Calculated properties

Formula  Symmetry  System  Theory  E_f [eV per atom]
Hf3NbMn8  P3m1  NM calculation  r2SCAN meta-GGA  0.08
ordered In1.5Ga0.5O3  Ia-3  -  r2SCAN meta-GGA  -1.87